Computed values

[r2SCAN] SrZnNF (P2/c, #13): formation energy = -1.77 eV per atom
[r2SCAN] Sr3Rh(CN)3 (P63/m), temperature: 300: share of the heat-carrying phonons' scattering that is by four-phonon collisions at 300 K by the Boltzmann equation in r2SCAN = 32 %, free path beyond which half of the heat is carried at 300 K by the Boltzmann equation in r2SCAN = 21.9 nm
[r2SCAN+rVV10] Ga4P4Se3S13 (P1, #1): density = 3.21 g/cm³, energy above competing phases = 2 meV/atom, cohesive energy = 3.59 eV/atom
[r2SCAN] Na2Sr2Ti4VSi2O16(PO4) (Pc, #7): hydrostatic piezoelectric coefficient = 7.8 pC/N, largest piezoelectric shear coefficient = 13.0 pC/N, largest coupling of a shear thickness vibration = 4.9 %
[r2SCAN] Hf2Ni2Bi5 (R3m, #160): volume = 27.1 Å³ per atom
[r2SCAN, for the best-conducting or the mean polarisation] SnTe (Pm-3m): energy of the lowest plasmon for the best-conducting or the mean polarisation = 15.54 eV
[r2SCAN] Mn2Rh4SnSb (R-3m, #166): largest atomic moment = 4.04 μB, magnetisation = 1.02 T, size of the spin polarisation at Fermi level = 22 %, lead of parallel spins over the best other order = 30 meV per magnetic atom
[r2SCAN+rVV10] Sb8Te3 (R-3m, #166): plasmonic quality −ε1/ε2 at 633 nm = 0.24, reflectance at 633 nm = 72 %
[PBE0] AgPb2SeI3 (P3m1, #156): calculated least direct gap = 2.37 eV, density = 6.09 g/cm³
[anisotropic Eliashberg theory in PBEsol] Th2CH3 (P-3m1): superconducting temperature by anisotropic Eliashberg theory = 4.8 K
[HSE06] SnSbSF3 (P1, #1): calculated least direct gap = 3.48 eV
[linear response in r2SCAN] ZrBeB (P-6m2): electron-phonon coupling λ = 0.41